Calculations on Y2NBi [P4/nmm] (+2% biaxial strain in the (110) plane) with DFT (r2SCAN) yield a mean density of states in a window of roughly ±0.2 eV centred on E$_F$ of 0.064 states/eV per atom, a ΔE vs. the undeformed cell of 10.26 meV atom⁻¹ and a half-trace of the in-plane stress tensor (compression negative) of 3.339 GPa. Calculations on fluorite-type purple plague (+2.4% biaxial strain in the (001) plane) with DFT (PBEsol) yield a mean density of states in a window of roughly ±0.2 eV centred on E$_F$ of 0.307 states/eV per atom, an average band velocity magnitude at E$_F$ of 10.55 10⁵ m/s, a ΔE vs. the undeformed cell of 7.982 meV atom⁻¹ and a half-trace of the in-plane stress tensor (compression negative) of 3.123 GPa. Calculations on Ta3Pd [Pm-3n] with DFT (PBEsol) yield a mean density of states in a window of roughly ±0.2 eV centred on E$_F$ of 1.066 states/eV per atom, a G$_H$ of 92.63 GPa, an isotropic Young's modulus in the Voigt–Reuss–Hill (VRH) scheme of 244.3 GPa, a single-crystal elastic constant C11 of 430.8 GPa, a single-crystal elastic constant C12 of 121.8 GPa and a single-crystal elastic constant C44 of 64.91 GPa. Calculations on LaPt intermetallic [P6$_3$/mmc] with rSCAN yield a mean density of states in a window of roughly ±0.2 eV centred on E$_F$ of 0.539 states/eV per atom and an average band velocity magnitude at E$_F$ of 5.512 10⁵ m/s.